Simulation summary

- CaLu2O4 (Fd-3m), at 600 K: r2SCAN median mean free path of heat-carrying phonons 73 nm, median speed of heat-carrying phonons 2.6 km s⁻¹, median heat-carrier lifetime 24 ps
- SrCa2P2 (P-3m1), at 300 K: r2SCAN+rVV10 median mean free path of heat-carrying phonons 39 nm, median speed of heat-carrying phonons 3.1 km s⁻¹, median heat-carrier lifetime 11 ps
- monoclinic Mg$_2$Ge$_3$O$_8$ (C2/m, no. 12), at T = 300 K: r2SCAN median mean free path of heat-carrying phonons 83 nm, median speed of heat-carrying phonons 4.7 km s⁻¹, median heat-carrier lifetime 15 ps
- Mg2SiSe4 (Pnma), at 300 K: r2SCAN median mean free path of heat-carrying phonons 33 nm, median speed of heat-carrying phonons 2.3 km s⁻¹, median heat-carrier lifetime 12 ps
- pseudobrookite Fe$_2$TiO$_5$, at T = 600 K: r2SCAN+U median mean free path of heat-carrying phonons 35 nm, median speed of heat-carrying phonons 3.8 km s⁻¹, median heat-carrier lifetime 6.2 ps
- trigonal calcium zinc phosphide CaZn$_2$P$_2$ (P$\bar{3}$m1, no. 164), at T = 300 K: r2SCAN median mean free path of heat-carrying phonons 49 nm, median speed of heat-carrying phonons 3.1 km s⁻¹, median heat-carrier lifetime 15 ps
- gahnite (ZnAl$_2$O$_4$), at T = 600 K: r2SCAN median mean free path of heat-carrying phonons 40 nm, median speed of heat-carrying phonons 4.4 km s⁻¹, median heat-carrier lifetime 7.2 ps
- tetragonal palladium chromium tin oxide PdCrSnO$_6$ (P4$_2$nm, no. 102), at T = 600 K: r2SCAN median mean free path of heat-carrying phonons 24 nm, median speed of heat-carrying phonons 3.7 km s⁻¹, median heat-carrier lifetime 5.7 ps